DFT results

Calculations on orthorhombic Mg$_3$AsN (Ibca) with DFT-r2SCAN yield a net magnetization of 0.00 μB per atom.
With DFT-r2SCAN, we obtain for orthorhombic IrPt$_3$Si$_2$ (iridium platinum silicide) (Pmmm) a net magnetization of 0.00 μB per atom.